Computed values

compound & space group & theory & remark & calculated smallest direct gap [eV] \\
\hline
trigonal SnSiO$_{4}$ & #164 & DFT-PBE & doubtful & 1.799 \\